DFT results

Calculations on VIr2Pd (space group Ama2, no. 40) with r2SCAN yield a V 3d projected DOS at the Fermi level (states/eV per V atom) of 0.90, an Ir 5d projected DOS at the Fermi level (states/eV per Ir atom) of 0.57 and a Pd 4d projected DOS at the Fermi level (states/eV per Pd atom) of 0.49.
Calculations on Sr6Ir2In (space group Immm, no. 71) with r2SCAN yield a Sr 4d projected DOS at the Fermi level (states/eV per Sr atom) of 0.26, an Ir 5d projected DOS at the Fermi level (states/eV per Ir atom) of 0.35, an In 5s projected DOS at the Fermi level (states/eV per In atom) of 0.026 and an In 5p projected DOS at the Fermi level (states/eV per In atom) of 0.62.
With r2SCAN, we obtain for Mg2AgGa9 (space group P4/mmm, no. 123) an Ag 4d projected DOS at the Fermi level (states/eV per Ag atom) of 0.065, a Ga 4s projected DOS at the Fermi level (states/eV per Ga atom) of 0.11 and a Ga 4p projected DOS at the Fermi level (states/eV per Ga atom) of 0.24.
Calculations on ScHfPd4 (space group C2/m, no. 12) with r2SCAN yield a Sc 3d projected DOS at the Fermi level (states/eV per Sc atom) of 0.73, a Hf 5d projected DOS at the Fermi level (states/eV per Hf atom) of 0.91 and a Pd 4d projected DOS at the Fermi level (states/eV per Pd atom) of 0.18.